First-principles data

[r2SCAN with HSE06 band edges] Ge (110) covered by Y3Si5: electron barrier = 0.543 eV, hole barrier = 0.110 eV
[r2SCAN+rVV10 with HSE06 band edges] SrCu2O2 (100) with a TiTe2 (0001) overlayer (remark: this method failed a lab check: a barrier's change between two metals on one substrate): electron barrier = 2.18 eV, hole barrier = 0.916 eV
[r2SCAN+rVV10 with HSE06 band edges] AgAuF4 (101) with a Cu3Al (100) overlayer (remark: this method failed a lab check: a barrier's change between two metals on one substrate): electron barrier = 1.34 eV, hole barrier = 0.963 eV
[r2SCAN+rVV10 with HSE06 band edges] CdZnTe2 (001) [zincblende (100)] with a Pt (100) overlayer (remark: this method failed a lab check: a barrier's change between two metals on one substrate): electron barrier = 1.01 eV, hole barrier = 0.524 eV